Task: estimate the HSE06 on r2SCAN+rVV10 geometries result for polar orthorhombic (Pca21) HfO2 with Ce on 6.25% of the cation sites ((111) film at -2% biaxial strain, one quasi-random Hf30Ce2O64 cell, uniform polarization reversal through the tetragonal structure) (remark: the tetragonal structure is distorted).
Answer: calculated bandgap (at the transition state) 4.16 eV

Q: What does rev-vdW-DF2 give for a 5-layer stack of MoS2 in AbA BcB AbA BaB CbC stacking (sites lettered from the bottom, anions in capitals) (remark: not checked against measurements)?
A: The calculated bandgap is 0.93 eV.

Task: estimate the HSE result for tetragonal (P42/nmc) ZrO2 doped with 9.38 at.% Ce (cation basis) (stress-free, one quasi-random Zr29Ce3O64 cell) (remark: not checked against measurements).
Answer: calculated bandgap (counting any defect levels) 4.26 eV

Q: What does HSE give for wurtzite-type GaN substituted with calcium on 12.5% of the cation sites and compensating nitrogen vacancies on 4.17% of the nitrogen sites (stress-free, one quasi-random Ga42Ca6N46 cell) (remark: this method missed its lab check)?
A: The calculated bandgap (counting any defect levels) is 1.23 eV.

Task: estimate the GGA-PBEsol result for HfO2 (polar orthorhombic, No. 29) doped with Gd and Ta on 12.5% and 12.5% of the cation sites respectively (stress-free, one quasi-random Hf24Gd4Ta4O64 cell) (remark: not checked against measurements; 4f levels left out).
Answer: calculated bandgap (counting any defect levels) 3.60 eV

Q: What does r2SCAN+rVV10 give for strontium and tin co-doped AlN, hexagonal BN-like polymorph with planarity enforced, 4.17% and 4.17% of cation sites respectively (stress-free, one quasi-random Al44Sr2Sn2N48 cell) (remark: the same calculation in HSE06 missed its lab check)?
A: The calculated bandgap (counting any defect levels) is 2.86 eV.

Task: estimate the HSE result for t-phase (P42/nmc) HfO2 with Al dopants on 6.25% of cation sites and both compensating (1.56%) and uncompensated (3.12%) vacancies on the O sublattice (stress-free, one quasi-random Hf30Al2O61 cell) (remark: not checked against measurements; the tetragonal cell is distorted, and is tetragonal only on average).
Answer: calculated bandgap (counting any defect levels) 2.50 eV

Q: What does HSE06 on r2SCAN+rVV10 geometries give for a WSSe monolayer stacked on a MoSe2 monolayer in the AbA BaB configuration with its Se-W-S planes running upward (sites lettered from the bottom, anions in capitals, strained to a common lattice) (remark: not checked against measurements)?
A: The calculated bandgap is 1.69 eV.